DFT results

* ScCu2Si2 (#139): r2SCAN meta-GGA magnetization M 0.0 Bohr magnetons per atom
* Fe4CoAl (#156): r2SCAN meta-GGA bulk elastic modulus 167 GPa
* (001)-oriented CaRu2GeN surface (#63): r2SCAN meta-GGA surface energy 1.6 J/m2
* NaAsTe2 (#15): HSE06 hybrid DFT calculated minimum direct band gap 1.18 eV, calculated E_gap with SO coupling 1.01 eV
* hexagonal CdS: r2SCAN+rVV10 calculated energy gap 1.6 eV; vs expt.: band gap = 2.42 eV (wurtzite, at Γ)
* monoclinic CuO (C2/c): r2SCAN+U ΔE_f -0.8 eV per atom; vs expt.: formation enthalpy = -155.2 kJ/mol (monoclinic, 298 K)
* Ta3Cr3N (#227): r2SCAN meta-GGA ΔE_f -0.4 eV per atom
* Sr3SiO5 (I4/mcm), (111) surface: r2SCAN meta-GGA surface energy 1.1 J/m2
* Ti2MnCu (Fm-3m): r2SCAN meta-GGA bulk elastic modulus 172 GPa
* RbZnSn3 (#63): r2SCAN meta-GGA magnetization M 0.0 Bohr magnetons per atom
* Hf4NbSn3 (#140): r2SCAN meta-GGA magnetization M 0.0 Bohr magnetons per atom
* (102)-oriented ordered Hg0.75Zn0.25Te surface (#121): r2SCAN meta-GGA surface energy 0.2 J/m2
* (110)-oriented LiNb2O5 surface (#63): r2SCAN meta-GGA workfunction 3.0 eV
* Y2Ir12Si7 (P-3): r2SCAN meta-GGA ΔE_f -0.9 eV per atom
* MnIr5 (#12): r2SCAN meta-GGA magnetization M 0.0 Bohr magnetons per atom
* (133)-oriented Ca2ZnGe3 surface (#70): r2SCAN meta-GGA surface energy 0.7 J/m2